monoclinic OP2Zr2 (space group C2/m), -1% biaxial strain in the (100) plane / SG4 / volume per atom 18 Å³ per atom
tetragonal CsHgKSe2 (space group I-4m2) / DFT-r2SCAN / volume per atom 35 Å³ per atom
Ar (space group P63/mmc), at 3 GPa / optB86b-vdW / volume per atom 27 Å³ per atom
monoclinic CdPb3Sn2Te6 (space group C2/m) / DFT-PBEsol / volume per atom 32 Å³ per atom
trigonal GeSi9Sn2 (space group P3m1) / DFT-HSE06 / volume per atom 22 Å³ per atom
orthorhombic AgCaPd2Pt2 (space group Imm2) / HSEsol / volume per atom 17 Å³ per atom
triclinic Hf3S4SeTe (space group P1) / HSE06+D3 / volume per atom 25 Å³ per atom
orthorhombic CoIrRuW (space group Pmmm) / DFT (LDA) / volume per atom 13 Å³ per atom
monoclinic CdPbSe4Sn2 (space group C2/m) / PET-OMat-S (machine-learned potential) / volume per atom 27 Å³ per atom
monoclinic CdCu2SeSiTe3 (space group Cm), -2% uniaxial strain along [100] / HISS / volume per atom 26 Å³ per atom
monoclinic GaGeLaY (space group C2) / DFT-HSE06 / volume per atom 25 Å³ per atom
Cd4SSe2Te (space group P-4m2), at 6 GPa / Stillinger-Weber (force field) / volume per atom 26 Å³ per atom
rhombohedral AsI6Li2Tl (space group R-3) / MACE-MPA-0 (machine-learned potential) / volume per atom 40 Å³ per atom
orthorhombic GaMgPdPt (space group Pmmm) / MACE-MPA-0 (machine-learned potential) / volume per atom 15 Å³ per atom
Au2CuSbSe4 (space group I-42m), at 1 GPa / MACE-MPA-0 (machine-learned potential) / volume per atom 26 Å³ per atom
rhombohedral AlInN4Sc2 (space group R3m), +0.75% biaxial strain in the (0001) plane / DFT-PBEsol / volume per atom 11 Å³ per atom